* monoclinic HfO2 in P21/c, Nb on Hf's site next to a vacancy of Hf, in its lowest form at each charge: HSE (remark: not checked against measurements) lowest principal value of the elastic dipole (positive if it expands the crystal) (charge -3, Fermi level at the valence band top) -2.2 eV, middle principal value of the elastic dipole (positive if it expands the crystal) (charge -3, Fermi level at the valence band top) 1.3 eV, highest principal value of the elastic dipole (positive if it expands the crystal) (charge -3, Fermi level at the valence band top) 14.4 eV
* α-cristobalite SiO2(101) with 4.9 single silanols per nm², band of the symmetric Si-C stretch of CH3 bonded to Si (mixed with the symmetric Si-O stretch of O bonded to two Si; one mode per cell) at the reacting site before the step O-SiMe3* + SiH(NMe2)3 → O-SiH(NMe2)2* + SiMe3(NMe2) (earlier: SiMe3(NMe2) binds at O-H and loses NMe2 as HNMe2), 1.6 nm² cell: GGA-PBEsol mean length of the stretching bonds 1.864 Å